Calculated properties

[B3LYP-D4/C-PCM with no outer waters] [In(HP2O7)(OH)(H2O)3]- (solvent: water), octahedral, singlet, ligand bound by 2 phosphoryl O, protonated at phosphoryl O; ligand, in any protonation state: pyrophosphate: O-H bond distance (most positive H) = 0.973 Å, vibrational zero-point energy = 337.9 kJ mol⁻¹, ligancy of In = 6
[HSE06 on r²SCAN+rVV10 geometries] wurtzite ZnO with Cd on 25% of the cation sites, (0001) film at +1% biaxial strain, one quasi-random Zn36Cd12O48 cell (remark: this method missed its lab check): calculated energy band gap (counting any defect levels) = 2.0 eV
[optB88-vdW//rev-vdW-DF2] the reaction CH2* → CH* + H* on Ru(10-11) (remark: not checked against measurements): reaction energy with each species adsorbed separately = -0.86 eV
[RPBE ΔSCF on r²SCAN+rVV10 geometries] adsorbate-free Rh(111), surface Rh atom (bonded to 9 Rh, and to Cl of the adsorbate; 0.1 Å above the adsorbate-free surface's top heavy atom; one of 7 alike) beside the adsorbed product of the step MoCl5 → MoCl4* + Cl*, coverage 1.01 per nm² (remark: its lab check passed, but had no case like this; the product may have lower forms): Rh 3d5/2 core-electron binding energy (CEBE) from EF on a scale anchored to one measured line = 306.86 eV, Rh 3d5/2 relative binding energy (substrate line set to zero) = -0.36 eV
[PBE0-D3(BJ)/SMD//B3LYP-D4] splitting of WO2(OH)-OWO2OH (model cluster for WO3) at its W–O bond by aqueous HF with two etchant molecules taking part, 3 further explicit waters, etchant at 1 mol/L, its parts already together, a path on which the metal first binds the new group (remark: this method missed its lab check; includes the metal's uptake of water; the metal may hold too few waters; forms with a further bridge, which can be much lower, were left out): ΔG of the reactant complex vs. separated reactants (25 °C) = -1.0 kJ mol⁻¹, Gibbs free energy of the first intermediate (bond intact, new non-water ligand on the metal) relative to the separated reactants at 25 °C = -35.4 kJ mol⁻¹, Gibbs energy ΔG at 25 °C of transition state 2 (3 hydrogen transfers) referenced to infinitely separated reactants = 15.5 kJ mol⁻¹, ΔG of the second intermediate vs. separated reactants (bond intact, new ligand other than H2O on the metal, 25 °C) = 1.2 kJ mol⁻¹, ΔG of the product complex vs. separated reactants (25 °C) = 1.1 kJ mol⁻¹
[r²SCAN+rVV10] an NbOI2-type monolayer of NbOI2, at +2% biaxial strain, uniform polarization reversal at fixed lattice, at the transition state (remark: not checked against measurements): length of the shortest Nb–O bond at the 6-coordinated Nb site = 1.80 Å, longest Nb-O distance for 6-coordinate Nb = 2.17 Å, length of the shortest Nb–I bond at the 6-coordinated Nb site = 2.78 Å, longest Nb-I distance for 6-coordinate Nb = 2.91 Å
[r²SCAN + Landauer transport] CsCl-type IrAl(110) / C11b WSi2(110) junction, listed from the bottom up, matched at 11:8 surface cells, strained by up to 1.9%, each crystal's close-packed rows turned from the last one's by 13° (remark: this method missed its lab check on sharp joins of pure metals; an idealized interface; sensitive to the cell, as the crystal has few channels): specific resistance (resistance × area) = 21.8 fΩ m², mean electron reflection coefficient for incidence from the bottom IrAl layer = 88.5 %, R̄ (incident from the upper WSi2) = 71.6 %, Landauer conductance divided by cross-sectional area = 0.03667 ×10¹⁵ S/m²
[B2GP-PLYP-D3(BJ)//ωB97X-D3(BJ)] gaseous NiCl2(C2H4), name: dichloro(ethylene)nickel (remark: not checked against measurements; spin-contaminated): first adiabatic ionization energy (cation relaxes to a rearranged structure) = 9.63 eV, AEA = 2.75 eV, vertical photodetachment energy of the anion = 3.15 eV
[r²SCAN-D4//ωB97X-D3(BJ)] the gas-phase dissociative electron attachment e⁻ + VH → V⁻ + H (remark: not checked against measurements): minimum energy thermochemically required for the reaction at 0 K = 2.15 eV
[B2GP-PLYP-D3(BJ)//ωB97X-D3(BJ)] gas-phase electron-impact dissociative ionization SiH3(OCH2CF3) + e⁻ → SiH2(OCH2CF3)⁺ (rearranged) + H + 2e⁻ (remark: not checked against measurements): minimum energy thermochemically required for the reaction at 0 K = 10.28 eV
[ωB97M-V/SMD//B3LYP-D4] HF2⁻-mediated Si–Ge bond scission in the SiGe model cluster Si(OH)3-GeH3 in water, 3 further explicit waters, etchant at 1 mol/L, associative path (remark: this method missed its lab check): relative electronic energy of the pre-reactive complex (separated reactants set to zero) = -56.9 kJ mol⁻¹, relative electronic energy of TS1 (Si–F formation and H transfer, separated reactants set to zero) = -25.4 kJ mol⁻¹, electronic energy change from the separated reactants to the first intermediate (adduct) = -42.5 kJ mol⁻¹, electronic energy of TS2 (Si-Ge bond cleavage and H transfer) relative to the separated reactants = -25.8 kJ mol⁻¹, electronic energy of the bond-cleaved second intermediate (new substituent at the center) measured from the reactants at infinite separation = -53.6 kJ mol⁻¹, electronic energy of the third transition state (hydrogen transfer) with respect to the separated reactants = -43.2 kJ mol⁻¹
[LDA] Pca2₁ HfO2 with 3.12% Mg on cation sites, compensated by vacancies on 1.56% of O sites, (001) film at -1% biaxial strain, one quasi-random Hf31MgO63 cell, uniform polarization reversal through the tetragonal structure (remark: not checked against measurements): energy barrier to polarisation reversal, ΔEb = 63.7 meV per formula unit, E_reversed − E_initial (dopants fixed in place) = 9.9 meV per formula unit, Ps along c (ΔP/2) = 55.3 μC cm⁻²